## 4H-SiC, silicon vacancy defect (VSi), 4H polytype, charge -3, spin 1/2, on the quasi-cubic site of Si, about Cs symmetry, nucleus: C with 4 Si at 1.88 to 1.91 Å, 2.91 Å from the atom with the most spin, mean of 2 alike
HSE06 results
¹³C hyperfine A-tensor eigenvalue closest to zero: 12.0 MHz
A(¹³C) principal value (second largest in magnitude): 12.1 MHz
largest-magnitude principal value of the ¹³C hyperfine tensor: 25.4 MHz
core-polarization correction to the ¹³C Fermi-contact hyperfine coupling: -4.48 MHz

## a Ge dangling bond (backed by three Ge) near the interface of nitrided GeO2 on Ge(001), 0.9 Å into the Ge from interface 1
HSE06 results
remark: one site in one model; shallow levels aren't counted
stable charge state at the Ge VBM: 0.00 e
stable charge state at the Ge CBM: -1 e

## β-Si$_3$N$_4$(0001) surface without terminating groups, etch step *NH + HF(g) → F (on 1 Si) + *NH-H (HF splitting its H-F bond; once the site has reacted with 1 HF), in-plane cell area of 1.50 nm²
r2SCAN+rVV10 results
remark: the surface is metastable, as it has a lower form
calculated gap between the highest occupied and lowest unoccupied levels of the thin slab before reaction, including surface states: 2.80 eV
calculated thin-slab band gap including surface states with the products adsorbed: 2.56 eV

## Al$_3$Ti (I4/mmm, No. 139), substitutional tantalum on the aluminum site (TaAl), most favorable crystallographically distinct site
PBEsol on r2SCAN geometries results
remark: not checked against measurements
defect formation energy of dissolved Ta, chemical potentials fixed by bulk Ta and bulk Al: 0.72 eV

## cubic MgO (110) slab model (rock salt, Fm-3m, 10 cation layers, no substrate), 2×2 cell, with 1 × (3 O replaced by 2 N) on each face per 50 Å² cell
r2SCAN+rVV10 results
remark: not checked against measurements; the k-mesh can miss a band edge
IP (average of both sides): 4.46 eV
E$_{ea}$ averaged over the two sides: 2.54 eV
calculated bandgap energy (counting any surface states): 1.9 eV

## the gas-phase dissociative ionization e⁻ + AuH → Au⁺ + H + 2 e⁻
B2GP-PLYP-D3(BJ)//ωB97X-D3(BJ) results
remark: not checked against measurements
thermochemical onset at 0 K: 12.18 eV

## isolated neutral Cl–V atom pair, zero of energy at infinitely separated atoms, lowest electronic state obtained
scalar-relativistic LDA results
remark: not checked against measurements
interatomic potential energy U(r) at r = 0.2 Å: 7550.6 eV
interatomic potential energy U(r) at r = 0.25 Å: 4837.9 eV
interatomic potential energy U(r) at r = 0.3 Å: 3181.2 eV
interatomic potential energy U(r) at r = 0.35 Å: 2167.3 eV
interatomic potential energy U(r) at r = 0.4 Å: 1532.5 eV
interatomic potential energy U(r) at r = 0.45 Å: 1109.5 eV

## wurtzite AlN doped with 16.7% Y on the cation sites, (0001) film biaxially strained by +2%, one Al$_{40}$Y$_8$N$_{48}$ SQS, P reversal in 48 f.u., lowest path found, path unconstrained
HSE06 on r2SCAN+rVV10 geometries results
remark: not checked against measurements
switching barrier E$_b$: 56.5 meV per formula unit